When YMn8Fe4 (Cm, No. 8) is calculated with r²SCAN, the volume is 14.3 Å³/atom.

We ran PBEsol on V2InC (P63/mmc) and found that its volume is 13.0 Å³/atom.

We ran r2SCAN+rVV10 on Sc2S (P-3m1, No. 164) and found that its volume is 20.5 Å³/atom.

We ran r²SCAN on BaSrInSbO6 (F-43m, No. 216) and found that its volume is 13.9 Å³/atom.